Simulation summary

Compound & Space group & Method & Mean distance d_avg of the 10 nearest atoms from the Al site [Å] \\
\hline
Mn7Al2O6 (manganese aluminum oxide) & C2/m, monoclinic & r²SCAN & 2.800 \\